Simulation summary

formula  space group  theory  result
Tl2TeCl6  Fm-3m, No. 225  r2SCAN+rVV10  distance to the next valence band 0.99 eV
silver tetrathioarsenate  P-43n, No. 218  r2SCAN shifted to the HSE06 gap  direct absorption at 589 nm 0.88 per μm; efficiency of an ideal solar cell 0.5 μm thick by direct absorption 19.2 %